DFT results

rVV10 gives Sb2 Se5 Si2 Te1 (No. 1) a me* of 0.12 m_e.
DFT (PBEsol) gives Lu1 Se4 Ta1 (No. 13) a me* of 1.29 m_e.
r²SCAN+D3(BJ) predicts that Cu3 S2 Se1 Ta1 Te1 (No. 8) (remark: doubtful) has a me* of 1.06 m_e.
DFT (PBEsol) gives Br1 Cl1 Cs1 Cu1 (No. 63) a me* of 0.31 m_e.